Calculated properties

Compound  Symmetry  Theory  Remark  Highest optical phonon frequency at Γ [cm⁻¹]
Ti-Co-Cu compound Ti2CoCu  Fm-3m  PET-OMat-S (machine-learned potential)  without LO-TO splitting  253
Pd2GeO6  C2/m  rVV10  without LO-TO splitting  573
niobium ruthenium germanide NbRuGe  P-6m2  PET-MAD-S 1.6 (machine-learned potential)  without LO-TO splitting  243
Mg2PtAg3O6  C2/m  MACE-MPA-0 (machine-learned potential)  without LO-TO splitting  551
Co2PtNi  I4/mmm  PET-OMat-S (machine-learned potential)  without LO-TO splitting  241
V3Ni2  I4/mmm  MEAM (force field)  without LO-TO splitting  392
Ta-W compound Ta4W3  Cm  GGA-PBEsol  without LO-TO splitting  196
Ru-Rh-Co compound RuRh3Co2  P3m1  MACE-MPA-0 (machine-learned potential)  without LO-TO splitting  254
Ge2Si2C  Imm2  SevenNet-l3i5 (machine-learned potential)  doubtful: it relaxed to a cell whose proportions differ from the given one's by over 8%; without LO-TO splitting  542
V-W-Cr compound VWCr2  Fm-3m  GGA-PBEsol  without LO-TO splitting  314
Ru-Pt-Ni-Al compound RuPtNi2Al2  P4mm  PET-OMat-S (machine-learned potential)  without LO-TO splitting  336
Pd-Ni-Zn-In compound PdNiZnIn  F-43m  GGA-PBEsol  without LO-TO splitting  192
Sc-Ti-Ir compound ScTi4Ir5  P4/mmm  GGA-PBEsol  without LO-TO splitting  317
Mg-Zr-Co compound MgZrCo  Cmcm  GGA-PBEsol  without LO-TO splitting  279
Ba-Sr-In compound Ba2SrIn  I-4  PET-OMat-S (machine-learned potential)  without LO-TO splitting  93
SrRuSb2  P4/nmm  PET-OMAD-S (machine-learned potential)  without LO-TO splitting  239
tantalum telluride TaTe3  P2_1/m  rVV10  without LO-TO splitting  187
Pt-Pd compound PtPd5  C2/m  MACE-MPA-0 (machine-learned potential)  without LO-TO splitting  207
Mn-Au-Al compound Mn2Au3Al  P4mm  GGA-PBEsol  without LO-TO splitting  263
W-Mo compound W5Mo3  R32  MACE-MPA-0 (machine-learned potential)  without LO-TO splitting  197
W4Mo2C3  Cm  GGA-PBEsol  without LO-TO splitting  741
Zn3Mg2S2Te3  R3m  SevenNet-l3i5 (machine-learned potential)  without LO-TO splitting  293
TiRh5Zn2  I4/mmm  GGA-PBEsol  without LO-TO splitting  255
HfAuAg  P4/mmm  MACE-MPA-0 (machine-learned potential)  without LO-TO splitting  159